DFT results

| formula | space group | case | method | remark | result |
|---|---|---|---|---|---|
| rutile-type WO$_{2}$ | - | - | DFT (PBEsol) | doubtful | near-Fermi-level density of states (DOS, window half-width ≈ 0.4 eV) 0.292 states/eV per atom |
| Ga$_{2}$Y | - | (11-20) film, about 13 Å thick, with Li for the outermost Ga | r2SCAN meta-GGA | - | near-Fermi-level density of states (DOS, window half-width ≈ 0.2 eV) 0.728 states/eV per atom |
| (11$\bar{2}$0)-oriented ordered PbS$_{0.5}$Te$_{0.5}$ surface | R$\bar{3}$m | 6.7 Å film | PET-OMat-S (machine-learned potential) | - | surface energy γ 0.45 J/m² |
| ordered CoGe$_{0.5}$Si$_{0.5}$ | P2$_{1}$ | - | DFT-LDA | - | V/N 11.0 Å³/atom |